Computed values

Q: What does mTASK give for MgHgS₂ in Cm?
A: The directional harmonic mean hole mass ⟨1/mh*⟩⁻¹ is 0.872 m_0.

Task: estimate the LDA result for AgHg₂AlS₄ in I4̄2m (remark: doubtful).
Answer: directional harmonic mean hole mass ⟨1/mh*⟩⁻¹ 1.042 m_0